DFT results

compound & space group & case & functional & result \\
\hline
ordered Cd0.2Hg0.8S0.2Se0.8 & Imm2 & (010) facet, slab thickness = 6.5 Å & r²SCAN+D4 & surface energy per unit area 0.34 J/m^2 \\
Cd3Mg3S5Te & Cm & neutral Mg on the Cd site (MgCd) (site 3 of 3), 36-site supercell, all Δμ = 0 relative to the elemental phases & r²SCAN+rVV10 & formation energy -1.67 eV \\